DFT results

With r²SCAN, we obtain for intermetallic TiNb2Ni9 in I4/mmm, tetragonal a total magnetic moment per atom of 0.00 μB per atom.
Calculations on periclase (MgO) with r2SCANh yield a total magnetic moment per atom of 0.00 μB per atom.
With GGA-PBE, we obtain for the yttrium indium nitride Y3InN in Pm-3m, cubic a total magnetic moment per atom of 0.00 μB per atom.
With r2SCAN+rVV10, we obtain for NaLaHf2O6 in Imm2 a total magnetic moment per atom of 0.00 μB per atom.
With HSE, we obtain for Lu2AgF7 in C2/m a total magnetic moment per atom of 0.00 μB per atom.
With GGA-PBE, we obtain for B2 CeMg in Pm-3m, cubic a total magnetic moment per atom of 0.00 μB per atom.
Calculations on AlBBeC2 in P2/m, monoclinic with r²SCAN yield a total magnetic moment per atom of 0.00 μB per atom.
Calculations on the rubidium gold hafnium telluride RbAuHfTe3 in P-1, triclinic with r2SCAN+rVV10 yield a total magnetic moment per atom of 0.00 μB per atom.
Calculations on Ra2AcBiO6 in I4/m with r2SCANh yield a total magnetic moment per atom of 0.00 μB per atom.
Calculations on ZrI2 in R-3 with r2SCAN+D3 yield a total magnetic moment per atom of 0.11 μB per atom.
With r²SCAN, we obtain for AuGeLiO4 in Imma, orthorhombic a total magnetic moment per atom of 0.00 μB per atom.
With r²SCAN, we obtain for the titanium vanadium aluminum carbide Ti2V2AlC3 in P3m1, trigonal a total magnetic moment per atom of 0.00 μB per atom.
With GGA-PBE, we obtain for BNb3Si3Ta2 in Cmcm, orthorhombic a total magnetic moment per atom of 0.00 μB per atom.
With r²SCAN, we obtain for C2EuK2O6 in R-3m, rhombohedral a total magnetic moment per atom of 0.64 μB per atom.
Calculations on Li2Cu2ThS4 in R-3m with r²SCAN yield a total magnetic moment per atom of 0.00 μB per atom.
With r2SCAN+rVV10, we obtain for intermetallic K3Au3Bi2 in P-3m1, trigonal a total magnetic moment per atom of 0.00 μB per atom.
Calculations on Li3YSb2 in P-3m1 with r²SCAN yield a total magnetic moment per atom of 0.00 μB per atom.
With r2SCAN+U+rVV10, we obtain for VO(OH) in Pc a total magnetic moment per atom of 0.00 μB per atom.
Calculations on AsBa2P5 in Cm, monoclinic with r²SCAN yield a total magnetic moment per atom of 0.00 μB per atom.
Calculations on Cl4Cr2NiS2 in P-1, triclinic with r²SCAN (remark: the magnetic order is undecided) yield a total magnetic moment per atom of 0.44 μB per atom.
Calculations on MgBrF in Pmmn with r2SCAN+rVV10 yield a total magnetic moment per atom of 0.00 μB per atom.
Calculations on the lanthanum ruthenium rhodium germanide LaRuRh2Ge2 in Cmmm, orthorhombic with r²SCAN yield a total magnetic moment per atom of 0.00 μB per atom.
Calculations on Cu3SbSe3 in R-3, rhombohedral with r²SCAN yield a total magnetic moment per atom of 0.00 μB per atom.
Calculations on GePtTe in P213, cubic with r2SCAN+rVV10 yield a total magnetic moment per atom of 0.00 μB per atom.
Calculations on GeP2 in P-421m, tetragonal with LDA yield a total magnetic moment per atom of 0.00 μB per atom.
With r²SCAN, we obtain for EuNO2Ta in Pmma, orthorhombic a total magnetic moment per atom of 1.39 μB per atom.
Calculations on intermetallic PtCuGa in Pnma, orthorhombic with r²SCAN yield a total magnetic moment per atom of 0.00 μB per atom.
With r2SCAN+rVV10, we obtain for Ni5Zr3Te6 in P31m a total magnetic moment per atom of 0.00 μB per atom.
With GGA-PBEsol, we obtain for the thorium iron hydride ThFeH3 in Cmcm, orthorhombic a total magnetic moment per atom of 0.00 μB per atom.
With r²SCAN, we obtain for intermetallic Sc2ZnGa in Amm2, orthorhombic a total magnetic moment per atom of 0.21 μB per atom.
Calculations on the barium bismuth telluride Ba2BiTe in C2/m, monoclinic with r2SCAN+rVV10 yield a total magnetic moment per atom of 0.00 μB per atom.
Calculations on the gadolinium zirconium boride GdZr2B6 in P63/mmc, hexagonal with r²SCAN yield a total magnetic moment per atom of 0.78 μB per atom.